Within r²SCAN on HSE06 geometries, Mn on Si's site in Si2N2O [Cmc21] (charge -2, spin 5/2, about C1 symmetry) is found to have a total manganese spin population of 4.46 electrons, a total nitrogen spin population of 0.30 electrons, a total oxygen spin population of 0.13 electrons and a total silicon spin population of 0.11 electrons.